compound, symmetry, method, result
C8H20AgBiI5N, P-1, r²SCAN+rVV10, "electrons per atom (filled shells, I 5p) 5.4; band centre from the valence band top (filled shells, I 5p) -1.25 eV"
C4H7CuNO5, P21/c, r²SCAN+rVV10, "electrons per atom (filled shells, N 2p) 3.6; band centre from the valence band top (filled shells, N 2p) -5.57 eV; electrons per atom (filled shells, H 1s) 0.5; band centre from the valence band top (filled shells, H 1s) -6.18 eV; electrons per atom (filled shells, Cu 3d) 9.3; band centre from the valence band top (filled shells, Cu 3d) -1.97 eV"
Ag2Zn2Ga3, C2/m, DFT (r2SCAN), "electrons per atom (filled shells, Ga 4p) 2.6; band centre from the Fermi level (filled shells, Ga 4p) -3.81 eV"
CrIrO4, I41md, r²SCAN+U, "electrons per atom (filled shells, Cr 3d) 4.0; band centre from the Fermi level (filled shells, Cr 3d) -3.18 eV; electrons per atom (filled shells, Ir 5d) 6.5; band centre from the Fermi level (filled shells, Ir 5d) -4.07 eV; electrons per atom (filled shells, O 2p) 4.9; band centre from the Fermi level (filled shells, O 2p) -4.67 eV"
SrNiGaGe2, I-4m2, DFT (r2SCAN), "electrons per atom (filled shells, Ge 4s) 1.4; band centre from the Fermi level (filled shells, Ge 4s) -9.13 eV; electrons per atom (filled shells, Ge 4p) 3.2; band centre from the Fermi level (filled shells, Ge 4p) -3.44 eV"
CaPtO3, R-3, DFT (r2SCAN), "electrons per atom (filled shells, Pt 5d) 7.6; band centre from the valence band top (filled shells, Pt 5d) -3.65 eV; electrons per atom (filled shells, O 2p) 5.0; band centre from the valence band top (filled shells, O 2p) -3.47 eV"
Rh8Pt, I4/mmm, DFT (r2SCAN), "electrons per atom (filled shells, Rh 4d) 8.1; band centre from the Fermi level (filled shells, Rh 4d) -3.12 eV; electrons per atom (filled shells, Pt 5d) 8.8; band centre from the Fermi level (filled shells, Pt 5d) -4.00 eV"
Pd4GeP, Pnma, DFT (r2SCAN), "electrons per atom (filled shells, P 3p) 3.5; band centre from the Fermi level (filled shells, P 3p) -5.52 eV"
In2GeSe4, C2/m, r²SCAN+rVV10, "electrons per atom (filled shells, Se 4p) 4.5; band centre from the valence band top (filled shells, Se 4p) -2.88 eV"
Sr3Ir4In4, I-43m, DFT (r2SCAN), "electrons per atom (filled shells, Ir 5d) 8.2; band centre from the Fermi level (filled shells, Ir 5d) -2.49 eV; electrons per atom (filled shells, In 5s) 1.4; band centre from the Fermi level (filled shells, In 5s) -5.78 eV; electrons per atom (filled shells, In 5p) 2.4; band centre from the Fermi level (filled shells, In 5p) -2.44 eV"
ordered LaGe0.5Si0.5, Amm2, DFT (r2SCAN), "electrons per atom (filled shells, Ge 4p) 2.8; band centre from the Fermi level (filled shells, Ge 4p) -2.65 eV; electrons per atom (filled shells, Si 3p) 2.7; band centre from the Fermi level (filled shells, Si 3p) -2.54 eV"
Ca2NiTaO6, P21/m, r²SCAN+U, "electrons per atom (filled shells, Ni 3d) 8.1; band centre from the Fermi level (filled shells, Ni 3d) -3.26 eV; electrons per atom (filled shells, Ta 5d) 2.4; band centre from the Fermi level (filled shells, Ta 5d) -4.35 eV; electrons per atom (filled shells, O 2p) 5.1; band centre from the Fermi level (filled shells, O 2p) -2.67 eV"
ScTaRu2, P4/mmm, DFT (r2SCAN), "electrons per atom (filled shells, Sc 3d) 1.8; band centre from the Fermi level (filled shells, Sc 3d) -2.75 eV; electrons per atom (filled shells, Ta 5d) 3.7; band centre from the Fermi level (filled shells, Ta 5d) -3.27 eV; electrons per atom (filled shells, Ru 4d) 7.4; band centre from the Fermi level (filled shells, Ru 4d) -2.93 eV"
YCu2S3, C2/m, DFT (r2SCAN), "electrons per atom (filled shells, Y 4d) 1.8; electrons per atom (filled shells, Cu 3d) 9.6; band centre from the Fermi level (filled shells, Cu 3d) -2.35 eV; electrons per atom (filled shells, S 3p) 4.8; band centre from the Fermi level (filled shells, S 3p) -3.27 eV"
Ba6IrS2I3, C2/m, r²SCAN+rVV10, "electrons per atom (filled shells, I 5p) 5.7; band centre from the Fermi level (filled shells, I 5p) -5.36 eV"
FrLiCdO2, C2/m, DFT (r2SCAN), "electrons per atom (filled shells, Cd 4d) 10; band centre from the valence band top (filled shells, Cd 4d) -6.77 eV; electrons per atom (filled shells, O 2p) 5.4; band centre from the valence band top (filled shells, O 2p) -1.22 eV"